DFT results

At the HSE06 level, TaON (tantalum oxide nitride) (Pca21) shows a Young's modulus in HSE06 of 356 GPa, a shear modulus in HSE06 of 137 GPa, a bulk modulus in HSE06 of 294 GPa and an acoustic impedance of 73.4 MRayl.
According to HSE06, BiPaNpO6 (P3m1) has a Young's modulus in HSE06 of 195 GPa, a shear modulus in HSE06 of 74 GPa, a bulk modulus in HSE06 of 190 GPa and an acoustic impedance of 55.0 MRayl.
According to HSE06, SrLa2MnAl2O9 (P4/nmm) has a Young's modulus in HSE06 of 335 GPa, a shear modulus in HSE06 of 136 GPa and a bulk modulus of 204 GPa.
At the HSE06 level, Ba3Mo2O5Cl2 (I4/mmm) shows a Young's modulus in HSE06 of 98 GPa, a shear modulus in HSE06 of 39 GPa and a bulk modulus of 65 GPa.
According to HSE06, Mn2GaAl(AsO4)4 (C2) has a Young's modulus in HSE06 of 39 GPa, a shear modulus of 16.2 GPa, a bulk modulus in HSE06 of 21 GPa and a polycrystalline Poisson's ratio of 0.194.
According to HSE06, Co4MnO8 (P21/c) has a Young's modulus in HSE06 of 432 GPa, a shear modulus in HSE06 of 175 GPa and a bulk modulus of 275 GPa.
According to HSE06, Ba2AlSi2O7Cl (P4bm) has a Young's modulus in HSE06 of 145 GPa, a shear modulus of 57.6 GPa, a bulk modulus in HSE06 of 102 GPa and a polycrystalline Poisson's ratio of 0.262.
According to HSE06, Na3Ni(AsO4)(CO3) (P21/m) has a Young's modulus in HSE06 of 73 GPa, a shear modulus in HSE06 of 28 GPa, a bulk modulus in HSE06 of 65 GPa and a Young's modulus over density of 21.2 GPa cm³/g.
According to HSE06, AlBO2 (Pmmn) has a Young's modulus in HSE06 of 365 GPa, a shear modulus in HSE06 of 149 GPa, a bulk modulus in HSE06 of 221 GPa and a Young's modulus over density of 105.5 GPa cm³/g.
According to HSE06, Al2GeO5 (Cmcm) has a Young's modulus in HSE06 of 279 GPa, a shear modulus in HSE06 of 108 GPa, a bulk modulus in HSE06 of 220 GPa and a Young's modulus along the stiffest direction of 391 GPa.
At the HSE06 level, HfTa2SiB2O12 (I41md) shows a Young's modulus in HSE06 of 357 GPa, a shear modulus in HSE06 of 139 GPa and a bulk modulus of 270 GPa.
At the HSE06 level, Ba2ScSi2O7Br (P4bm) shows a Young's modulus in HSE06 of 116 GPa, a shear modulus of 45.1 GPa, a bulk modulus in HSE06 of 91 GPa and a polycrystalline Poisson's ratio of 0.287.
According to HSE06, BeNiAlO4 (P21/c) has a Young's modulus in HSE06 of 337 GPa, a shear modulus of 136.2 GPa and a bulk modulus in HSE06 of 216 GPa.
According to HSE06, BeV2O6 (C2) has a Young's modulus in HSE06 of 42 GPa, a shear modulus of 22 GPa, a bulk modulus of 13 GPa and a shear modulus of the softest plane and direction of 11.8 GPa.
According to HSE06, Ni4VO4(BO3) (P2/m) has a Young's modulus in HSE06 of 216 GPa, a shear modulus in HSE06 of 82 GPa, a bulk modulus in HSE06 of 188 GPa and a Young's modulus along the stiffest direction of 281 GPa.